{"compound": "LaFeWO₆", "space_group": "Pc", "method": "r2SCAN+U", "elastic constant (C11) [GPa]": 267, "elastic constant (C12) [GPa]": 129, "elastic constant (C13) [GPa]": 138, "elastic constant (C22) [GPa]": 259, "elastic constant (C23) [GPa]": 108, "elastic constant (C33) [GPa]": 270}
{"compound": "NbMnFe₄", "space_group": "F4̄3m", "method": "r2SCAN meta-GGA", "colour CIELAB (L*)": 82, "colour CIELAB (a*)": 1, "colour CIELAB (b*)": 7, "colour CIELAB (C*)": 8}
{"compound": "Ni₂FeSe₃", "space_group": "P2₁/m", "method": "r2SCAN+rVV10", "electrons per atom (filled shells, Ni 3d)": 8.8, "band centre from the Fermi level (filled shells, Ni 3d) [eV]": -2.24, "electrons per atom (filled shells, Fe 3d)": 6.5, "band centre from the Fermi level (filled shells, Fe 3d) [eV]": -3.60, "electrons per atom (filled shells, Se 4p)": 4.5, "band centre from the Fermi level (filled shells, Se 4p) [eV]": -3.97}
{"compound": "Hf₄Fe₄Ge₇", "space_group": "I4/mmm", "method": "r2SCAN meta-GGA", "magnetic moment [μB/atom]": 0.00}
{"compound": "AgMnVCl₆", "space_group": "P3̄1c", "method": "r2SCAN+U", "electrons per atom (filled shells, Cl 3p)": 5.5, "band centre from the valence band top (filled shells, Cl 3p) [eV]": -3.06}
{"compound": "Cs2Hg2ThS5", "space_group": "P2/c", "method": "r2SCAN+rVV10", "energy above hull [meV/atom]": 5, "cohesive energy [eV/atom]": 3.78, "density [g/cm³]": 5.76, "formation energy with spin-orbit coupling [eV/atom]": -1.310}
{"compound": "CoFeRhS4", "space_group": "P4122", "method": "r2SCAN meta-GGA", "magnetisation [T]": 0.20, "spin polarisation at Fermi level [%]": 6}
{"compound": "Ru2TaIn", "space_group": "P4/mmm", "method": "r2SCAN meta-GGA", "states at Fermi level with spin-orbit coupling [per eV per atom]": 0.27}